Simulation summary

Within r2SCAN meta-GGA, Y2Pd2In (Cmmm) is found to have a dip position in the reflection spectrum of 510 nm and a reflectance at the dip of 41 %.
Zn2CuTeO6 (P21/c, no. 14) was studied in r²SCAN+U, where its Cu 3d PDOS per atom integrated over occupied states equals 9.2, its mean energy of the filled copper 3d states measured from the valence band edge equals -3.38 eV, its Zn 3d PDOS per atom integrated over occupied states equals 9.9, its mean energy of the filled zinc 3d states measured from the valence band edge equals -4.35 eV, its Te 5s PDOS per atom integrated over occupied states equals 0.7 and its mean energy of the filled tellurium 5s states measured from the valence band edge equals -9.89 eV.
Within r2SCAN meta-GGA, RuBaF6 (P-1, no. 2) is found to have a Ba 5p PDOS per atom integrated over occupied states of 6.0, a mean energy of the filled barium 5p states measured from the valence band edge of -11.49 eV, a Ru 4d PDOS per atom integrated over occupied states of 5.6, a mean energy of the filled ruthenium 4d states measured from the valence band edge of -4.08 eV, a F 2p PDOS per atom integrated over occupied states of 5.6 and a mean energy of the filled fluorine 2p states measured from the valence band edge of -4.78 eV.
Within r²SCAN+rVV10, C10H18FN7STe (P-1, no. 2) is found to have a formation energy of -0.02 eV per atom.
ilmenite-type MgNaCl3 was studied in r2SCAN meta-GGA, where its ∂E_g/∂p equals 150 meV/GPa, its calculated hydrostatic deformation potential of the gap (dE_g/dlnV) equals -4.71 eV, its calculated volume deformation potential of the minimum direct band gap equals -4.65 eV and its bulk modulus (K) equals 31.4 GPa.
C6H6S6 (P21/c, no. 14) was studied in r²SCAN+rVV10, where its formation energy equals 0.11 eV per atom.
Within r²SCAN+rVV10, TlIn5S6 (P21/m) is found to have a ∂E_g/∂p of -79.0 meV/GPa, a calculated hydrostatic deformation potential of the gap (dE_g/dlnV) of 3.17 eV, a calculated volume deformation potential of the minimum direct band gap of 3.25 eV and a bulk modulus (K) of 40.1 GPa.
InZnIrCa (Cmc21, no. 36) was studied in r2SCAN meta-GGA, where its N(E_F) with SOC equals 0.54 per eV per atom.